deposition of ruthenium on Ru(0001) by thermal ALD cycles of Ru(p-cymene)(C(CH2)3)/NH$_3$, doses: 10 Pa for 2 s then 100 Pa for 10 s, with 5 s purges, cymene: p-cymene, tmm: trimethylenemethane; a mean-field microkinetic model on optB88-vdW//rev-vdW-DF2 (worse than guessing on published processes) (remark: this model missed its lab check; the model has no sink for the precursor's carbon, so any that stays limits growth; self-limited growth, with solid C favoured); net Ru growth per cycle (400 °C): 0.23 atoms/nm²